Within PBE0, Cs2Se3Sn [C2/m, No. 12] is found to have a calculated band gap of 3.5 eV.
Within r²SCAN, BrNi2P [P-4m2, No. 115] is found to have a calculated band gap of 0.0 eV.
Within PET-OMAD-S (machine-learned potential), CNNbW [Pmm2, No. 25] ([001], [010] shear strain component = +0.75%) is found to have an energy relative to the unstrained cell of 0.360 meV/atom and a shear stress of 1.365 GPa.
Ga2La [P6/mmm, No. 191] was studied in rev-vdW-DF2, where its density of states within about 0.2 eV of the Fermi level equals 0.512 states/eV per atom and its mean Fermi velocity equals 5.158 10⁵ m/s.
NbTa [Cmmm] was studied in PBE, where its volume equals 18 Å³ per atom.
InLu2N4Sc [I-4m2, No. 119] (-0.75% (110) biaxial strain) was studied in PBEsol, where its strain normal to the (110) plane equals 0.434 %.
Within LDA, GaInO3 [R3c, No. 161] (remark: doubtful: it includes the strain energy of another functional's geometry) is found to have an energy of formation of -2.0 eV per atom.
CdO4Sn2Zn [Imm2, No. 44] (3 GPa) was studied in r2SCAN+rVV10 (remark: doubtful), where its hole mass (harmonic mean over directions) equals 0.440 m_e.